Computed values

Crystal	System	Method	Remark	Result
Co on a ZnO(000-1) substrate	-	r²SCAN with HSE06 band edges	this method failed its lab check	electron barrier -0.19 eV; hole barrier 2.69 eV
Si(110) contacted by Ni3S2(10-11)	-	r²SCAN+rVV10 with HSE06 band edges	this method failed a lab check: a barrier's change between two metals on one substrate	electron barrier 0.51 eV; hole barrier 0.60 eV
SiC2N4(100) contacted by VNi3(001)	-	r²SCAN+rVV10 with HSE06 band edges	this method failed a lab check: a barrier's change between two metals on one substrate	electron barrier 2.64 eV; hole barrier 2.93 eV
IrGa on a ZnO(0001) substrate	-	r²SCAN with HSE06 band edges	this method failed its lab check	electron barrier 0.22 eV; hole barrier 2.28 eV
VZn3 on ZnTe(001)	-	r²SCAN with HSE06 band edges	this method failed its lab check	electron barrier 1.39 eV; hole barrier 0.57 eV
La2SiO5(10-1) contacted by NiSi(001)	-	r²SCAN+rVV10 with HSE06 band edges	this method failed a lab check: a barrier's change between two metals on one substrate	electron barrier 2.23 eV; hole barrier 4.01 eV
ZrN on a GaN(0001) substrate	-	r²SCAN with HSE06 band edges	this method failed its lab check	electron barrier 0.95 eV; hole barrier 2.20 eV
AuGa2 on an AlAs(001) substrate	-	r²SCAN with HSE06 band edges	this method failed a lab check: a barrier's change between two contacts on one III–V crystal; this method failed a lab check: a barrier's change between two nitrides or other such compounds on Si or Ge	electron barrier 1.08 eV; hole barrier 0.91 eV
K2O(111) contacted by Rh(111)	-	r²SCAN+rVV10 with HSE06 band edges	this method failed a lab check: a barrier's change between two metals on one substrate	electron barrier 2.58 eV; hole barrier 0.63 eV
P63mc MoN(10-10) on P-42m AgIn5Se8(001)	-	r²SCAN+rVV10 with HSE06 band edges	this method failed a lab check: a barrier's change between two metals on one substrate	electron barrier 0.35 eV; hole barrier 0.83 eV
Os(0001)/wurtzite-structured GaN(10−10) stack	-	r²SCAN+rVV10 with HSE06 band edges	-	electron barrier 1.50 eV
H_i at the CoSi2(111)/Si(111) interface, type B	1.95×10¹⁴ per cm²	HSE06	a lone dopant may differ; an idealized interface; the same calculation in r2SCAN failed its lab check	electron barrier 0.94 eV; hole barrier 0.22 eV